Mo at the Σ3 (112)[11̄0] symmetric tilt grain boundary of bcc W, 1 solute atom per 0.74 nm² | r2SCAN (remark: not checked against measurements) | E(solute at its most stable site on either fracture surface) − E(solute on a substitutional site in bulk W) -0.35 eV
sulfur at the coincidence-lattice interface between the (001) faces of W and TiN, solute coverage 1 atom per 0.80 nm², 8:9 coincidence cell, 45° rotation, TiN strained -0.2% and -0.2% | r2SCAN (remark: not checked against measurements; an idealized interface, with no sites tried inside the TiN) | solute free-surface segregation energy, TiN fracture surface vs bulk W substitutional site (negative if favourable) -3.75 eV